Within r2SCAN+rVV10, alpha-gallium germanium telluride (at a temperature of 600 K) is found to have a κ$_{lat}$ of 6.4 W/m-K, an isotopically pure lattice thermal conductivity of 6.5 W/m-K, a κ$_{L}$ at 100 nm grain size of 3.8 W/m-K, a lattice thermal diffusivity of 4.3 mm²/s, a heat capacity at constant volume (C$_{v}$) of 1.48 MJ/(m³ K) and a heat-capacity-weighted relative anharmonic linewidth (% of phonon frequency) of 1.3.
Within r2SCAN, ordered Ga$_{0.5}$Al$_{0.5}$P (space group No. 160) is found to have a highest LO frequency of the IR-active modes of 475 cm-1.